Computed values

With MACE-MPA-0 (machine-learned potential), we obtain for Mg3LiAu2 (P-3m1) a transverse speed of sound in a polycrystal of 1.924 km/s and an elastic Debye temperature of 243.9 K.
With MS2, we obtain for a (10-10) slab of silver fluoride (Ag2F) (P-3m1, #164) (12.5 Å slab) a work function of 4.9 eV.
With r2SCAN meta-GGA, we obtain for Al7P2As5 (R3m, #160) a lattice constant a of 3.975 Å and a lattice constant c of 68.12 Å.
Calculations on the (10-10) surface of Hf2ZrCN2 (P-3m1) (11.3 Å film) with r2SCAN+rVV10 (remark: doubtful: it includes the strain energy of another functional's geometry) yield a surface energy of 3.1 J/m².
With GGA-PBE, we obtain for a (110)-oriented intermetallic NiCuAl surface (F-43m, #216) (9.9 Å slab) a surface energy of 1.2 J/m².
Calculations on a neutral As vacancy in Ga4As3P (P-43m) (32-atom cell) with PBE+D3 (remark: doubtful) yield a net spin moment of the cell of 0.135 μB and a largest spin moment on one atom of 0.007 μB.
With GGA-PBE, we obtain for the (11-20) surface of Ba2PtAuAs2 (P-6m2) (8.8 Å film) a work function of 3.4 eV.
With LAK, we obtain for a (010) slab of thallium tantalum sulfide (TlTaS3) (Pnma, #62) (7.1 Å slab) (remark: doubtful: it includes the strain energy of another functional's geometry) a surface energy of 0.2 J/m².
With GGA-PBEsol, we obtain for strontium titanium tin oxide (Sr2TiSnO6) (I4/m, #87) a formation energy of -2.8 eV per atom.
With PW91, we obtain for Ga7P4As3 (R3) a computed widest gap near the Fermi level of 1.292 eV and a computed gap between filled and empty levels of 1.292 eV.
Calculations on Cs3HF2 (Immm, #71) with DFT-LDA yield a lowest optical phonon at the zone centre (negative if imaginary) of 46.72 cm⁻¹.
Calculations on a (11-20)-oriented AgInSSe surface (R3m, #160) (7.7 Å slab) with GGA-PBEsol yield an electron affinity of 4.4 eV.
Calculations on N substituting for C in YTaC2 (R-3m) (1 in 14) with SevenNet-l3i5 (machine-learned potential) yield a substitution energy of -1.8 eV.
With GGA-PBEsol, we obtain for In3As2Sb (P3m1) a lattice constant a of 4.410 Å, a lattice constant c of 10.81 Å, a density of 5.619 g/cm³, a mean distance to the nearest neighbour of 2.665 Å and a shortest distance between two atoms of 2.632 Å.
Calculations on a (11-20) slab of iron cobalt silicide (FeCoSi4) (R-3m, #166) (5.7 Å slab) with GGA-PBE (remark: doubtful) yield a surface energy of 1.6 J/m².
With MACE-MPA-0 (machine-learned potential), we obtain for a (010)-oriented intermetallic AgAu2 surface (Immm, #71) (6.1 Å slab) a surface energy of 0.8 J/m².